DFT results

anatase polymorph of TiO2 with 1 O-site vacancy and substitution of 2 Ti by Gd per 8 formula units, lowest-energy config. found, stress σ = 0 / LDA (remark: the same calculation in r2SCAN+rVV10 missed its lab check; the anatase cell is probably only metastable; the anatase cell is partly reconstructed; these methods wrongly put other TiO2 phases below rutile) / total energy referenced to the rutile polymorph: -131.2 meV per formula unit
removal of one fluorine atom from an isolated PF5 molecule to leave PF4 / B2GP-PLYP-D3(BJ)//ωB97X-D3(BJ) (remark: not checked against measurements) / BDE(0 K): 5.51 eV
clean (110) surface of RuAl, C atom (bonded to 3 H and N; one of 4 alike) of intact adsorbed SiH2(NMe2)2, adsorbed at a surface density of 1.00 × 10¹⁴ per cm² / RPBE ΔSCF on r²SCAN+rVV10 geometries (remark: not checked against measurements; at best metastable, as a reacted form is lower) / core-level C 1s binding-energy shift (relative to C bonded to 3 H and N in gaseous SiH2(NMe2)2, after adding the adsorbate-free surface's work function): -1.48 eV
monoclinic hafnia (P21/c), O-site C (C(O)), O site type: 3 × Hf at mean 2.08 Å, spin polarization 0 μB at q = +4 and 1 μB at q = +3, metastable minimum used for q = +3 / HISS (remark: it has rearranged away from the named sites; such values missed their lab check) / emission linewidth at 0 K for electron capture by the +4 charge state: 0.52 eV
amorphous Ga-Zn oxide (Ga:Zn = 1:1), Ga atom (with a share of the trapped electrons; neighbours O at 1.82, 1.90 and 1.90 Å; nearest metal Ga at 2.36 Å; 1.72 Å from the defect) at an O vacancy (charge 0; the missing O was bonded to 3 Ga; nearest metals Ga at 1.5 Å, Ga at 1.7 Å, Ga at 2.7 Å, Zn at 3.1 Å and Zn at 3.2 Å) / HSE06 ΔSCF on r²SCAN geometries (remark: not checked against measurements; a learned potential made the glass) / ΔBE(Ga 2p) relative to the Ga mean in the defect-free film: -0.65 eV
bond scission of adsorbed CH3NHCHCH2 that gives CH3NHCCH2* and H* on ruthenium (0001) / RPBE//rev-vdW-DF2 / activation energy from the adsorbed reactant: 0.35 eV / Ea,app (from the gas-phase reactant): -0.36 eV
amorphous In-Ga-Zn oxide (In:Ga:Zn = 3:1:2), O atom (bonded to 1 In, 1 Ga and 1 Zn; 3.55 Å from the defect) at interstitial H (charge -1; as a hydroxyl; nearest metals Zn at 2.2 Å, In at 2.5 Å, In at 2.7 Å, Ga at 3.3 Å and Ga at 3.3 Å) / HSE06 on r²SCAN geometries (remark: such values missed their lab check; a learned potential made the glass; the structure isn't a minimum in HSE06; it may ionize in a larger cell; metals trap two of the electrons, and in HSE06 such forms are almost never as stable as charge +1; includes a lasting rearrangement of the glass) / electric quadrupole coupling constant C_Q of the O-17 nucleus: 4.68 MHz
amorphous In-Ga-Zn-O (In:Ga:Zn = 1:1:4), O atom (bonded to 3 In and 1 Zn at 2.08 to 2.27 Å), melt-quench model no. 3, without defects / r²SCAN (remark: such values missed their lab check; a learned potential made the glass; the sign means little, as η is near 1) / electric quadrupole coupling constant C_Q of the O-17 nucleus: 2.17 MHz / asymmetry parameter of the nuclear quadrupole interaction: 0.93